Simulation summary

Crystal & Symmetry & Case & Functional & Remark & Result \\
\hline
bare Ru(0001) & - & TiCl4 adsorbed on a full inhibitor layer of acetylacetone (enol) (bound by Hacac → C5H7O2* + ½ H2; 2.5 per nm²), less one molecule per cell,, 1.57 nm² cell & r²SCAN+rVV10 & - & nearest-neighbour distance from the molecule's Cl to surface Ru 2.42 Å; minimum Ti(molecule)–O(inhibitor) distance 2.00 Å; vertical distance of the precursor's Ti above the undisturbed layer's highest heavy atom 1.1 Å; net Bader charge of the adsorbed molecule -0.31 e \\
clean (001) face of HfO$_{2}$ in the monoclinic phase & - & surface Hf atom (bonded to 4 O, and to Cl of the adsorbate; 0.9 Å below the adsorbate-free surface's top heavy atom) beside reacted SiMe3Cl (split into C3H9Si (on O) and Cl (on Hf)), surface concentration Γ = 0.95 nm⁻² & HSE06 ΔSCF on r²SCAN+rVV10 geometries & its lab check passed, but had no case like this; the surface is metastable, as it has a lower form; its calibration, in a metal, may not carry over; other products may be lower; less sure for a transition metal in a compound & Hf 4f7/2 XPS peak position on a binding-energy scale zeroed at the adsorbate-free surface's vacuum level and calibrated with one measured line 22.11 eV \\
clean amorphous InGaZnO$_{4}$ surface & - & Br atom (bonded to 2 Zn of the surface) of reacted HBr (split into Br (on Zn) and H (on O)), surface concentration Γ = 0.86 nm⁻² & r²SCAN+rVV10 & one small patch, and a learned potential made the glass; other products may be lower & distance from Br to the nearest surface Zn atom 2.44 Å; longest Br–Zn(surf) bond length 2.53 Å; z − z(top heavy atom of the adsorbate-free surface) 0.5 Å \\
low-density a-SiO$_{2}$ & - & one Ne atom, energetically preferred site in one glass model, centered 3.08 Å from the nearest atom of the unperturbed network, closest approach Ne–O at 3.08 Å & PBE0-D3(BJ) on r²SCAN+rVV10 geometries & not checked against measurements; the glass is a bond-switching model & incorporation energy relative to the isolated gas species (negative if bound) -0.08 eV \\
gaseous Mo(NtBu)2Br2 & - & - & PBE0-D3(BJ) & - & electric dipole moment 4.67 D; E$_{HOMO}$ -7.18 eV; theoretical frontier orbital energy gap 4.83 eV; zero-point vibrational correction 670.9 kJ/mol; standard molar entropy at 298 K 583 J/(mol K); strongest infrared absorption peak, harmonic wavenumber 1267 cm⁻¹ \\
anatase-type TiO$_{2}$ with a clean exposed (101) plane & - & ordered monolayer of the amine C4H11N (R-NH2 → RNH2*, R = butyl), 2.58 × 10¹⁴ molecules/cm², 1 per cell & r²SCAN+rVV10 on rev-vdW-DF2 geometries & not checked against measurements & reaction energy per molecule relative to the uncoated surface and gas-phase molecules (negative = favorable) -1.63 eV \\
the gas-phase ligand exchange MoOF4 + SiH2Cl2 → MoH(O)F3 + SiHCl2F & - & - & r²SCAN-D4//ωB97X-D3(BJ) & not checked against measurements & ΔH‡(298 K) relative to separated reactants on the singlet surface 69.2 kJ/mol \\
amorphous oxide with a metal composition of In:Ga:Zn = 2:1:1 & - & O atom (neighbours Ga at 1.80 Å (which has 4 O), Zn at 1.88 Å (4 O), In at 2.17 Å (6 O)), quenched structure 3, no defects, broadening of 1 eV, energy axis shifted so the ZnO peak matches experiment & LAK with a full core hole on r²SCAN geometries & not checked against measurements; a learned potential made the glass & X-ray absorption cross-section σ at O K-edge peak 1 of 3 0.78 Mb; cross section at the 2nd of 3 maxima in the O K-edge NEXAFS 0.86 Mb; σ$_{peak}$ (O K-edge XAS, peak 3 of 3) 0.80 Mb \\
the gas-phase reaction InCl2(NSi2H6) → InCl2 + NSi2H6 & - & NSi2H6: disilylamido & PBE0-D3(BJ) & not checked against measurements & DH_298 (bond dissociation enthalpy) 297.5 kJ/mol; reaction entropy at 298 K and 1 bar 185 J/(mol K) \\
single Nb atom on free-standing ML 1H-MoS$_{2}$ with a pair of nearest-neighbour vacant S columns & - & - & rev-vdW-DF2 on r²SCAN+rVV10 geometries & the same calculation in r2SCAN+rVV10 missed its lab check & transition-state energy for penetration relative to the free atom -4.56 eV; energy at the through-sheet saddle point with respect to an adatom on the defect-free sheet -1.59 eV \\
unsupported (001) nanosheet comprising 6 cationic layers of m-Hf$_{0.5}$Zr$_{0.5}$O$_{2}$ (P21/c) & - & Hf/Zr alternating plane by plane, after adsorption of 4 H$_{2}$O per side per 27 Å² cell & r²SCAN+rVV10 & not checked against measurements; some molecules are loosely bound and turn easily; sensitive to the arrangement of H & mean bond length of oxygen with 2 cation neighbours on the face of higher vacuum level E$_{vac}$ 2.03 Å; ⟨q$_{Bader}$⟩ of O bound to 2 cations at the higher-E$_{vac}$ surface -1.28 e; mean bond length of oxygen with 3 cation neighbours on the face of higher vacuum level E$_{vac}$ 2.10 Å; ⟨q$_{Bader}$⟩ of O bound to 3 cations at the higher-E$_{vac}$ surface -1.31 e; mean length of the bonds from μ_2-OH to cations on the higher-vacuum-level face 2.18 Å; average Bader charge q(OH) at sites with 2 nearest-neighbour cations on the face of higher vacuum level -0.69 e \\
Be and Si co-doped wurtzite GaN (8.33% and 8.33% of cation sites, respectively) & - & no applied stress, one SQS realization with cell contents Ga$_{40}$Be$_{4}$Si$_{4}$N$_{48}$ & r²SCAN+rVV10 & not checked against measurements & unit-cell parameter a 3.129 Å; unit-cell dimension along the c axis 5.098 Å \\
gas-phase ion-pair formation e⁻ + SnF4(NCMe) → SnF3(NCMe)⁺ + F⁻ + e⁻ & - & NCMe: acetonitrile & r²SCAN-D4//ωB97X-D3(BJ) & not checked against measurements & thermochemical threshold at 0 K 8.86 eV \\
gaseous IrCl2Br⁺ & - & quartet, cation of: bromodichloroiridium & ωB97X-D3(BJ) & a ground state's spin is unsure & harmonic frequency 1 of 6 (lowest to highest) 77 cm⁻¹; harmonic frequency 2 of 6 (lowest to highest) 99 cm⁻¹; harmonic frequency 3 of 6 (lowest to highest) 114 cm⁻¹; harmonic frequency 4 of 6 (lowest to highest) 336 cm⁻¹; harmonic frequency 5 of 6 (lowest to highest) 457 cm⁻¹; harmonic frequency 6 of 6 (lowest to highest) 476 cm⁻¹ \\
pristine p(2×2)-reconstructed Si(100) with buckled dimers & - & surface Si atom (bonded to 3 Si, and to F of the adsorbate; 0.4 Å below the adsorbate-free surface's top heavy atom) beside intact adsorbed TaF5, surface concentration Γ = 0.85 nm⁻² & PBEsol ΔSCF on r²SCAN+rVV10 geometries & its lab check passed, but had no case like this; partly dissociated, with a bond stretched by over 18% & Si 2p3/2 XPS peak position on a binding-energy scale zeroed at the adsorbate-free surface's vacuum level and calibrated with one measured line 105.34 eV; Si 2p3/2 chemical shift referenced to the substrate's own Si 2p3/2 line 1.00 eV \\
Cu adatom on fcc Cu(110) & - & unreconstructed & RPBE + transition-state theory with r²SCAN vibrations & the same calculation in r2SCAN missed its lab check & decimal logarithm of the defect diffusivity in cm²/s for surface migration across [$\bar{1}$10] at 300 °C -4.6; log10 of the in-plane surface mass-transfer diffusivity δD perpendicular to [$\bar{1}$10] in cm³/s at 100 °C -17.6; log10 of the in-plane surface mass-transfer diffusivity δD perpendicular to [$\bar{1}$10] in cm³/s at 300 °C -14.7; log10 of the in-plane surface mass-transfer diffusivity δD perpendicular to [$\bar{1}$10] in cm³/s at 400 °C -13.9 \\
reaction of adsorbed H$_{2}$O with adsorbed Cl to form adsorbed HCl and adsorbed OH on the (110) surface of CsCl-structured RuSi terminated by both Ru and Si & - & - & optB88-vdW//rev-vdW-DF2 & the same calculation in rev-vdW-DF2 missed its lab check & transition-state energy relative to the separately adsorbed reactants 0.39 eV \\
rutile TiO2 with 2 Ce for Ti in 8 formula units & - & one quasi-random cell, stress-free, space group P1, the ideal rutile cell's axes a ≤ b & r²SCAN+rVV10 & this method missed its lab check; the rutile cell is partly reconstructed; the cell is polar, so this may be a frozen ferroelectric's response; undoped rutile TiO2 comes out much too soft & soft-mode wavenumber along a 142 cm⁻¹; soft-mode frequency along the b axis 58 cm⁻¹; soft TO mode frequency for E ∥ c 180 cm⁻¹; fractional soft-mode contribution to ε$_{ion}$ along a 0.23; fraction of the b-axis ionic permittivity due to the soft mode 0.12; soft-mode fraction of the ionic dielectric constant along c 0.21 \\
α-alumina & - & hafnium substitutional on aluminum, charge state 0, 1 unpaired electron, isotropic average & PBEsol (partly with r²SCAN force constants) + T-matrix and Boltzmann transport & the same calculation in r2SCAN missed its lab check; leaves out scattering by the defect's spin or reorientation; may not be converged in the phonon mesh; the force constants are rough; sensitive to a small gap between the defect's levels & defect concentration for a 10% reduction in lattice thermal conductivity at 300 K 1.4e+19 per cm³; defect concentration for a 50% reduction in lattice thermal conductivity at 300 K 3e+20 per cm³ \\
OH-terminated amorphous Ta$_{2}$O$_{5}$ (4.7 OH nm⁻²) & - & bis(cyclopentadienyl)dimethylhafnium adsorbed, 1.27 nm² periodic slab model & r²SCAN+rVV10 & one patch of a glass that a learned potential made; the slab has a lower form & nearest-neighbour distance from the molecule's C to surface Ta 2.73 Å; net Bader charge of the adsorbed molecule 0.13 e \\
palladium monosilicide (PdSi) & Pnma, No. 62 & 0.2 at.% Si-rich & RPBE + transition-state theory with r²SCAN vibrations & the same calculation in r2SCAN missed its lab check on diffusion in compounds; a lower path may exist & activation energy for net-transport (non-tracer) diffusion of whole formula units along the a axis at 300 °C 2.13 eV; log10 of the mass-transport (not tracer) diffusion coefficient of whole formula units in cm²/s at 100 °C along the a axis -31.0; log10 of the mass-transport (not tracer) diffusion coefficient of whole formula units in cm²/s at 300 °C along the a axis -20.5; log10 of the mass-transport (not tracer) diffusion coefficient of whole formula units in cm²/s at 400 °C along the a axis -17.7 \\
gaseous Mg(iPr)Cl & - & name: chloro(isopropyl)magnesium & binary-encounter-Bethe (BEB) theory on Hartree-Fock orbitals with an ωB97M-V threshold & not checked against measurements & electron-impact ionisation rate coefficient for Maxwellian electrons at kT = 2 eV 4.5e-16 m³/s; electron-impact ionisation rate coefficient for Maxwellian electrons at kT = 3 eV 3.4e-15 m³/s; electron-impact ionisation rate coefficient for Maxwellian electrons at kT = 5 eV 2.1e-14 m³/s; electron-impact ionisation rate coefficient for Maxwellian electrons at kT = 10 eV 1.1e-13 m³/s \\
bare tungsten(110) & - & reaction Hf(OtBu)4 → C16H35HfO4* + H* (by C-H scission; Hf(OtBu)4 = tetrakis(tert-butoxo)hafnium) at a full inhibitor layer of trimethoxy(propyl)silane (bound by Si(nPr)(OMe)3 → SiC5H13O2* + CH2O* + ½ H2; 2.0 per nm²), 1.48 nm² periodic slab model & optB88-vdW//r²SCAN+rVV10 & not checked against measurements; an unconfirmed saddle; the inhibitors move aside, over an unknown barrier & apparent activation energy relative to the separated reactants 0.64 eV; reaction barrier from the adsorbed state 2.06 eV; shift of the transition-state energy by the inhibitor, inhibited less uninhibited surface, each at its best site 3.00 eV \\
bare Mo(110) & - & ordered monolayer of the alkyne C20H38 (R-C≡CH → RCC* + ½ H2, R = octadecyl), 4.09 molecules per nm², 2 per cell & optB88-vdW on rev-vdW-DF2 geometries & this kind of calculation missed its lab check; such changes were mostly too negative; noisy by about 0.05 eV & work function shift ΔΦ on coating -0.86 eV \\
Al substituting for Si at the coincidence interface of C54 TiSi2(001) with Si-terminated 3C-SiC(111) & - & 1 solute per 0.59 nm², 3:7 surface-cell coincidence, twist 10.7°, SiC strain 1.6% and 1%, axes set so that a < b < c & r2SCAN & not checked against measurements; an idealized interface, with no sites tried inside the SiC & E$_{seg}$ at the most stable segregation site, relative to a substitutional site in bulk TiSi$_{2}$ (negative if bound) -0.84 eV \\
aqueous cleavage of the Si-O bond of Si(OH)-O at a corner of the cage Si4O6, whose other corners bear H (a cluster model of SiO2) by HF2⁻ & - & 3 extra explicit H2O, [etchant] = 1 M, associative pathway & ωB97M-V/SMD//B3LYP-D4 & this method missed its lab check & Gibbs free energy barrier at 25 °C (largest rise from the reactants or any preceding minimum) 29.0 kJ/mol; base-10 logarithm of the per-bond Eyring rate in s⁻¹ at 25 °C and an etchant concentration of 1 mol L⁻¹ 7.7; base-10 logarithm of the second-order rate constant per bond in L/(mol·s) from the Eyring equation at 25 °C and infinite dilution 7.7 \\
gas-phase dissociation Hf(NMe2)3(NEtMe)⁺ → Hf(NMe2)2(NEtMe) + NMe2⁺ & - & - & ωB97M-V//ωB97X-D3(BJ) & not checked against measurements; a ground state's spin is unsure; the ion is taken intact, though it has a lower isomer & dissociation energy (T = 0 K) 6.10 eV \\
an O vacancy near the interface of SiO2 on 4H-SiC(11-20) & - & 2.0 Å into the amorphous SiO2 from interface 1, at a site bonded to 2 Si & HSE06 & one site in one model; the defect moves or rebonds away from this site & spin-only total magnetic moment of the supercell, charge state -2 0.00 Bohr magnetons; minimum Si–Si distance across the vacancy (q = -2) 2.37 Å \\
H interstitial near the HfO$_{2}$–Si(001) interface & - & 7.9 Å into the Si from interface 2, the lower (001) face of Si against HfO2, bonded to 2 Si at charge +1, bonded to 1 Si at charge -1 & r2SCAN & one site in one model; its depth differs with its charge; the same calculation in HSE06 missed its lab check & U_eff (q = 0) 0.00 eV \\
clean AlN(10$\bar{1}$0) surface & - & reaction H2O(g) → OH* + H* (dissociative adsorption; OH goes to the Al atom and H to the N atom) at two bonded surface atoms (bare Al and bare N), 1.23 nm² simulation cell & ωB97M-V//r²SCAN+rVV10 & not checked against measurements & reaction energy relative to the separated reactants -3.16 eV \\
an adatom of O on free-standing monolayer GaTe & - & - & HSE06 & the same atoms are lower as another defect; such sites, shapes and spins missed their lab check & net magnetic moment from spin at q = +1 1 Bohr magnetons; nearest-neighbour O–Ga distance in charge state +1 1.84 Å; vertical height of O above the outermost atomic layer of the monolayer, charge state +1 0.18 Å; Bader partial charge on the O atom, cell charge +1 -1.24 e; net magnetic moment from spin at q = 0 0.0 Bohr magnetons; nearest-neighbour O–Ga distance in charge state 0 1.84 Å \\
gaseous BH(NMe2)⁻ & - & singlet, anion of: (dimethylamido)hydridoboron & ωB97X-D3(BJ) & the ion is at best metastable & zero point energy (ZPE) 2.503 eV \\